amorphous InGaZnO4 of low density (5.24 g/cm³), O atom (bonded to 1 In and 2 Ga; 2.85 Å from the defect) at an O vacancy holding two H (charge +2; as one H on metal and a hydroxyl; the missing O was bonded to 2 Ga and 2 Zn; nearest metals Ga at 1.8 Å, Ga at 1.9 Å, Zn at 2.6 Å, Zn at 3.4 Å and Zn at 3.6 Å) | HSE06 on r2SCAN geometries (remark: such values missed their lab check; a learned potential made the glass; includes a lasting rearrangement of the glass) | oxygen-17 quadrupolar coupling C_Q: 5.85 MHz